TaHf7N4 (space group P3m1), on the lattice of TaNb7N4 / r2SCAN+SOC / density of states N(E) averaged over approximately EF ± 0.4 eV 0.526 states/eV per atom
Ni7Zn3 (space group C2/m, #12), ferromagnetic / DFT (PBEsol) / density of states N(E) averaged over approximately EF ± 0.4 eV 1.096 states/eV per atom / spin polarisation of the electronic states near the Fermi level -24.18 % / max. atomic spin moment ms 0.309 μ_B
Y4GeBiSe2 (space group Imma), -1% biaxial strain in the (001) plane / r2SCAN meta-GGA / density of states N(E) averaged over approximately EF ± 0.4 eV 0.266 states/eV per atom / strain energy 3.092 meV atom⁻¹ / average in-plane stress (tensile positive) -1.861 GPa
PdNi6Ag2In3 (space group P3m1, #156), at the lattice parameters of PdNi6Cu2In3 / r2SCAN meta-GGA / density of states N(E) averaged over approximately EF ± 0.4 eV 0.684 states/eV per atom
Ta5C6 (space group Cmmm, #65) / r2SCAN-L (remark: doubtful: the cells may differ in a second way, such as a distortion that only some of them made, so their differences needn't come from the stated change) / density of states N(E) averaged over approximately EF ± 0.4 eV 0.174 states/eV per atom
SnMo3Se2Te6 (space group P3m1, #156) / N12 / density of states N(E) averaged over approximately EF ± 0.4 eV 0.275 states/eV per atom
Mg4TeSeS10 (space group P-1, #2) / SCAN / density of states N(E) averaged over approximately EF ± 0.4 eV 0.237 states/eV per atom
Ag8Sn3 (space group C2/m, #12) / HSE06 hybrid DFT / density of states N(E) averaged over approximately EF ± 0.4 eV 0.265 states/eV per atom
Pd6Te5S (space group R32, #155) / HSE06 hybrid DFT / density of states N(E) averaged over approximately EF ± 0.4 eV 0.420 states/eV per atom
U3O8 (space group Cmmm), +0.75% biaxial strain in the (010) plane / MS1 (remark: doubtful) / density of states N(E) averaged over approximately EF ± 0.4 eV 0.396 states/eV per atom / spin polarisation of the electronic states near the Fermi level 93.36 %
V12As3P (space group Fm-3, #202) / r2SCAN meta-GGA (remark: doubtful: the average over energy may be far from the value at the Fermi level itself, and can even change the other way) / density of states N(E) averaged over approximately EF ± 0.4 eV 0.681 states/eV per atom
CuGeO3 (space group P21/c), -1.5% biaxial strain in the (001) plane / r2SCAN meta-GGA / density of states N(E) averaged over approximately EF ± 0.4 eV 0.433 states/eV per atom / strain energy 3.868 meV atom⁻¹ / average in-plane stress (tensile positive) -3.944 GPa
VW4Ge3 (space group I4/mcm), -0.75% biaxial strain in the (001) plane / DFT (PBEsol) (remark: doubtful: the average over energy may be far from the value at the Fermi level itself, and can even change the other way) / density of states N(E) averaged over approximately EF ± 0.4 eV 0.543 states/eV per atom
Cr5B3 (space group I4/mcm), +1.5% biaxial strain in the (001) plane / HISS / density of states N(E) averaged over approximately EF ± 0.4 eV 0.432 states/eV per atom / strain energy 8.326 meV atom⁻¹ / average in-plane stress (tensile positive) 10.07 GPa
TaNb2Mo2W6 (space group Cm, #8), biaxially strained by -3% in the (100) plane, cell otherwise fixed / HSE03 / density of states N(E) averaged over approximately EF ± 0.4 eV 0.363 states/eV per atom
ZrNb2ReS8 (space group P3m1) / v2-sregTM / density of states N(E) averaged over approximately EF ± 0.4 eV 0.583 states/eV per atom